Simulation summary

r²SCAN predicts that Ge2Si3 (I-4m2) has a lattice parameter a of 3.909 Å and a c of 27.64 Å.

AM05 gives Au2Cu3 (I4/mmm) a density of states within about 0.2 eV of the Fermi energy of 0.297 states/eV per atom.

HSE06 predicts that the Se(Sb) defect in half-Heusler ThRhSb (substituted fraction x = 1/8) has a calculated maximum gap around the Fermi energy of 0.800 eV and a calculated ε(lowest unoccupied) − ε(highest occupied) of 0.000 eV.

r2SCAN+D3(BJ)-ATM+SOC predicts that the Si(Ge) defect in tetragonal titanium copper germanide TiCu2Ge (P4/mmm, #123) (Si doping level: 25%) has a density of states within about 0.4 eV of the Fermi energy of 0.538 states/eV per atom.

r2SCAN+D3(BJ) gives the V(Pd)[0] defect (site 6 of 7) in orthorhombic palladium zinc arsenide Pd14ZnAs (Amm2, #38) (32-atom supercell, elemental reference states) a ΔE_f of 1.1 eV.

PBEsol gives the tetragonal intermetallic Sc2NiAl(1 1 0) surface (P4/mmm, #123) (film thickness 9.1 Å) a surface energy per unit area of 1.5 J/m2.

HSE06 gives rhombohedral platinum cobalt oxide PtCoO2 (R-3m, #166) (remark: doubtful) a density of states within about 0.4 eV of the Fermi energy of 0.081 states/eV per atom.

r²SCAN gives the (101) surface of Mg4NiCu (P4/mcc) (6.0 Å film) a surface energy per unit area of 1.1 J/m2.

PBEsol gives tetragonal intermetallic TiIrGa5 (P4/mmm, #123) a bulk modulus B of 123 GPa.

BLYP predicts that the V(Al)[0] defect (site 2 of 2) in rhombohedral indium aluminum nitride InAl2N3 (R3, #146) (24 atoms per supercell) has a total magnetization of the cell of 3.002 μB and a largest single-site spin moment (m_max) of 0.514 μB.

LDA predicts that the tetragonal intermetallic Sc2Zr2Ag(1 1 0) surface (I4/mmm, #139) (film thickness 4.5 Å) has a work function φ of 3.8 eV.

HSE06 predicts that the Al(Mo)[0] defect (14-fold site) in rhombohedral intermetallic TiNb2Mo4Al (R-3m, #166) (32 atoms per supercell) has a density of states within about 0.4 eV of the Fermi energy of 0.756 states/eV per atom.

rVV10 gives a freestanding sheet of tetragonal VSiTe (P4/nmm, #129) (2-layer slab) a density of states within about 0.2 eV of the Fermi energy of 0.680 states/eV per atom.

r2SCAN+D4 predicts that the tetragonal BSi2P(1 1 0) surface (I-42d, #122) (film thickness 8.8 Å) has a work function φ of 4.8 eV.

MACE-MPA-0 (machine-learned potential) predicts that the (0001) surface of V2WMo2 (R-3m) (4.4 Å film) has a surface energy per unit area of 3.2 J/m2.

PBEsol predicts that the Ba(K) defect in vacancy-ordered double perovskite K2TiCl6 (Fm-3m, #225) (substituted fraction x = 1/8) has a total magnetization of the cell of 1 μB and a largest single-site spin moment (m_max) of 0.221 μB.

HSE06 predicts that a neutral O interstitial in Cd3Zn5S2Te6 (Cm) (32-atom cell, from the pure elements) (remark: doubtful: it includes the strain energy of another functional's geometry) has a ΔE_f of -0.5 eV.

rVV10 predicts that a freestanding sheet of rhombohedral BSe (R3m, #160) (2-layer slab) has a harmonic mean of the directional hole effective masses of 4.873 mₑ.

r2SCAN+SOC predicts that the (001) surface of ScGe (Pnma) (10.8 Å film) has a surface energy per unit area of 1.7 J/m2.

r²SCAN predicts that Ba3Zn2Pb4 (C2/m) has a density of states within about 0.4 eV of the Fermi energy of 0.286 states/eV per atom.

r²SCAN gives the H(i)[0] defect in tetragonal intermetallic Mg9InSn2 (P4/mmm, #123) (24 atoms per supercell) a maximum host-atom displacement of 0.027 Å.

PBEsol+SOC gives the Ag(Mn) defect (11-fold site) in hexagonal manganese germanide Mn2Ge (P6_3/mmc, #194) (Ag doping level: 25%) a density of states within about 0.4 eV of the Fermi energy of 0.903 states/eV per atom, a total magnetization of the cell of 10.24 μB, a largest single-site spin moment (m_max) of 3.518 μB and a largest magnitude of the atomic orbital moment μ_L of 0.038 μB.

PBEsol gives hexagonal cesium scandium sulfide CsScS2 (P6_3/mmc, #194) a lowest zone-center optical phonon frequency (negative if imaginary) of 50.24 cm-1, an average high-frequency dielectric constant of 6.175, a directionally averaged long-wavelength refractive index of 2.485 and a birefringence n_∥ − n_⊥ relative to the optic axis of -0.218.

HSE06 gives the monoclinic Cu2HfS2Se(0 0 1) surface (C2/m, #12) (film thickness 19.9 Å) an ionisation energy of 5.1 eV.

HSE06 gives a (11-20)-cut slab of manganese zinc carbide Mn2ZnC (thickness ≈ 8 Å, indices referred to the ordered cell, Fe substituted for the outermost Mn) a calculated energy gap of 0.0 eV.

PBEsol gives monoclinic Pb6S5Te (C2/m, #12) a bulk modulus B of 56 GPa.

r²SCAN gives the trigonal intermetallic Fe2CoNi3(11-20) surface (P-3m1, #164) (film thickness 3.7 Å) a density of states within about 0.2 eV of the Fermi energy of 0.799 states/eV per atom, an electron spin polarization in an energy window around E_F of -64.13 % and a largest single-site spin moment (m_max) of 3.180 μB.

HSE06 gives a (110) film of PdNi2Zn3 (about 8 Å thick) (remark: doubtful) a density of states within about 0.2 eV of the Fermi energy of 0.351 states/eV per atom.

r²SCAN predicts that a neutral Rh-on-Pt antisite (site 5 of 5) in WRhPt14 (P4/mmm) (32-atom cell) has a density of states within about 0.4 eV of the Fermi energy of 1.170 states/eV per atom.

HSE06 gives the cubic intermetallic ScAuCuGa(1 1 0) surface (F-43m, #216) (film thickness 6.7 Å) (remark: doubtful: it includes the strain energy of another functional's geometry) a surface energy per unit area of 1.2 J/m2.

MS2 predicts that monoclinic ordered Sn0.5Si2.5N4 (Pm, #6) has an average volume per atom of 11 Å3/atom.

HSE06 predicts that triclinic Al2Ga4AsP5 (P1, #1) (remark: doubtful: it includes the strain energy of another functional's geometry) has a mixing energy relative to Ga6AsP5 and Al6AsP5 in the R3 structure of 1.383 meV atom⁻¹.